Calculated properties

Ca2SnMoO6 (space group P21/c, monoclinic) by r²SCAN → modulus of rigidity 81.5 GPa, Young's modulus of elasticity 211 GPa, Poisson's ratio (μ) 0.30, calculated density 5.32 g/cm^3, bulk modulus (K) 172 GPa, A^U 0.15
Y2CuGa3 (space group Fmmm) by r²SCAN → occupation n_4p per Ga atom 2.4, band center ε_4p − EF of occupied Ga states -2.58 eV
Hf4NiAs (space group I422, tetragonal) by r²SCAN → colour parameter L* 75, a* value 3, b* 2, C* value in CIELAB color space 3
BaPbMnSe3 (space group Cmcm, orthorhombic) by r2SCAN + SOC → magnetocrystalline anisotropy coefficient 0.038 MJ/m³, magnetic anisotropy energy (MAE) 0.041 meV per magnetic atom
BaPdZn2 (space group R-3m, rhombohedral) by r²SCAN → Ba 5d PDOS at EF (states/eV/Ba atom) 0.97, Pd 4d PDOS at EF (states/eV/Pd atom) 0.13, Zn 3d PDOS at EF (states/eV/Zn atom) 0.008
La3CoGa (space group C2/m, monoclinic) by r²SCAN → magnitude of the Ga quadrupole coupling constant 16.1 MHz, highest nuclear quadrupole resonance frequency of gallium 8.60 MHz
Sc5Ge2Sb2 (space group Cmce) by r²SCAN → spontaneous magnetization 0.037 T, spin polarization of the density of states at the Fermi level 27 %
LiAg5Br6 (space group P3m1, trigonal) by HSE → computed min. direct gap 2.26 eV, computed SOC-corrected band gap 2.24 eV